DFT (PBE) predicts that GaTiTaO6 (space group P42nm) (at 2.5 gigapascals) has a change in volume of -1.195 %.

vdW-DF-C09 gives Ba3Ti2SnO9 (space group Pmm2) a calculated band gap of 1.74 eV.

DFT (PBE) predicts that In2GaAlP4 (space group P-4m2) (on the lattice of In2GaAlAs4) has an elastic constant C13 of 20.39 GPa, an elastic constant C33 of 72.53 GPa, an elastic constant C44 of 41.11 GPa, a Poisson's ratio (Hill average) of 0.150, a longitudinal speed of sound in a polycrystal of 4.867 km/s and a transverse speed of sound in a polycrystal of 3.122 km/s.

WC predicts that titanium orthosilicate (space group Cmmm) (remark: without LO-TO splitting) has a highest zone-center phonon of 853 cm-1.

DFT (PBEsol) predicts that Fe3PtPd4 (space group P4/mmm) has a density of 11.96 g/cm³, a mean distance to the nearest neighbour of 2.664 Å, a lattice constant a of 5.361 Å, a lattice constant c of 3.806 Å and a mean distance from the Pd site to its 12 nearest neighbours of 2.684 Å.

DFT-LDA gives ScZrCo2In (space group Cmmm) (at 5 GPa) a volume of 15.3 Å³/atom.

PBE+D3(BJ) gives CuGaCl4 (space group P2/m) a shear modulus (Hill average) of 9.19 GPa, a Young's modulus (Hill average) of 24.48 GPa and a Poisson's ratio (Hill average) of 0.332.

r2SCAN meta-GGA predicts that a 2D sheet of HfSnSe2Te2 (under an in-plane biaxial strain of +3%) has a density of states within about 0.2 eV of the Fermi level of 0.225 states/eV per atom.

r2SCAN meta-GGA gives Sr2PdO3 (space group Immm) (biaxially strained by -1.5% in the (100) plane) a lowest optical phonon at the zone centre (negative if imaginary) of -122.8 cm⁻¹.

r2SCAN meta-GGA predicts that YCr3Co4O12 (space group Im-3) has a largest spin moment on one atom of 2.970 μB.

PBE0 gives CdMnSe2 (space group Pm) a calculated band gap of 2.81 eV.

PET-OMAD-S (machine-learned potential) gives Cd4Ca4As3PCl4 (space group P-6m2) (-0.5% biaxial strain in the (0001) plane) a volume of 27.2 Å³/atom.

DFT (PBEsol) predicts that a 2D sheet of ZrSSe (remark: doubtful) has an ionization potential of 6.46 eV.

DFT-LDA predicts that Cd2SeTe (space group P3m1) (biaxially strained by -1% in the (11-20) plane) has a lowest optical phonon at the zone centre (negative if imaginary) of 26.70 cm⁻¹.

DFT (PBE) gives RhAuPb4 (space group I422) (-1.6% uniaxial strain along [110]) a volume of 25.0 Å³/atom.

PBE+D3 predicts that InGaS2 (space group P-6m2) has a hole mass (harmonic mean over directions) of 0.331 m_e.

DFT (PBEsol) predicts that Li2TaNbO6 (space group R3) (biaxially strained by +2% in the (0001) plane) has a volume of 10.8 Å³/atom.

vdW-DF-C09 gives BiSe (space group Fm-3m) a density of states within about 0.2 eV of the Fermi level of 0.744 states/eV per atom and an energy relative to the P-3m1 structure of 158.0 meV/atom.

Stillinger-Weber (force field) gives Cd2SSe (space group P-4m2) a volume of 26.2 Å³/atom.

PBE+D3(BJ) gives W4SSe7 (space group Pm) (biaxially strained by +1% in the (001) plane) a lattice constant a of 5.709 Å, a lattice constant b of 3.297 Å, a lattice constant c of 12.68 Å, a density of 9.185 g/cm³, a mean distance to the nearest neighbour of 2.509 Å and a shortest distance from W to its first shell of neighbours of 2.416 Å.

SevenNet-l3i5 (machine-learned potential) gives BaCuRuAs2 (space group I-4m2) a formation energy of -0.59 eV/atom.

DFT (PBEsol) predicts that Ga4AsPN2 (space group P-42m) has an elastic constant C44 of 76.48 GPa, a Poisson's ratio (Hill average) of 0.275, a Vickers hardness (empirical estimate) of 8.877 GPa, a longitudinal speed of sound in a polycrystal of 5.929 km/s, a transverse speed of sound in a polycrystal of 3.301 km/s and an elastic Debye temperature of 435.4 K.

optB88-vdW predicts that PbCaRu2O6 (space group I-42m) has a volume of 12.2 Å³/atom.

DFT-LDA predicts that a 2D sheet of In3GaSe3S (under an in-plane biaxial strain of -1.2%) (remark: doubtful) has an electron affinity of 4.33 eV.

r2SCAN+rVV10 predicts that HfTi2WO8 (space group Imm2) (remark: doubtful: it includes the strain energy of another functional's geometry) has a formation energy of -3.17 eV/atom.

DFT-LDA gives FeNiSSe (space group Pmm2) (biaxially strained by -1% in the (001) plane) a magnetic moment of 0.00 μB/atom.

PBEsol+D3(BJ) predicts that Zn2SSe (space group R3m) has a calculated band gap of 1.54 eV.

r2SCAN+rVV10 gives CdZnSn2O6 (space group R3) (R3 site ordering, fraction of unlike pairs = 54%) a volume of 12.1 Å³/atom.

PBE+D3(BJ) gives In2SeS (space group P-6m2) (biaxially strained by -0.75% in the (0001) plane) an energy relative to the unstrained cell of 0.871 meV/atom and a mean in-plane stress, positive in tension of -0.634 GPa.

DFT (PBE) predicts that Ge5SSeTe3 (space group Cm) (ε_[010] = +1%, uniaxial) has an energy relative to the unstrained cell of 0.483 meV/atom and a uniaxial stress, positive in tension of 0.673 GPa.

r2SCAN meta-GGA gives KMnHfF7 (space group Cmcm) a calculated gap between filled and empty bands at the mesh's k-points, which can be wider than the band gap (0 if under 0.1 eV) of 4.28 eV.

DFT (PBE) predicts that Rb2Sn2O3 (space group R-3m) (on the lattice of K2Sn2O3) has a mean distance to the nearest neighbour of 2.344 Å and a mean distance from the Rb site to its 6 nearest neighbours of 3.030 Å.